At the transition-state theory on rev-vdW-DF2//r2SCAN+rVV10 level, the reaction Ru(EtCp)2 → C14H17Ru* + H* (by C-H scission; Ru(EtCp)2 = bis(ethylcyclopentadienyl)ruthenium) at a full inhibitor layer of 1,2-ethanedithiol (bound by ethanedithiol → C2H5S2* + ½ H2; 3.2 per nm²) on bare Ru(0001) (1.57 nm² cell, gas at 10 Pa) (remark: not checked against measurements; assumes that the H is carried off; other bonds change too; the inhibitors move aside, over an unknown barrier; with estimated vibrations) shows a log10 of the net turnover frequency in s⁻¹ at 150 °C, neglecting competing reactions of -5.2, a log10 of the net turnover frequency in s⁻¹ at 250 °C, neglecting competing reactions of -4.6 and a log10 of the net turnover frequency in s⁻¹ at 350 °C, neglecting competing reactions of -4.0.

According to ωB97M-V/SMD//B3LYP-D4, the first transition state in the aqueous oxidation of the Si-Si bond of Si(SiH3)2(OH)-SiH3 (a cluster model of silicon) by H2O2 with HCl (3 further explicit waters, etchant at 1 mol/L, its parts already together, multistep oxidation; at this point: Si-O forms and H transfer) has a Si–Si(leaving group) Wiberg bond index of 0.93, an IAO charge on the central Si atom of 0.64 e, a q_IAO(leaving Si) of 0.33 e and a Wiberg bond index of the forming Si–O bond of 0.27.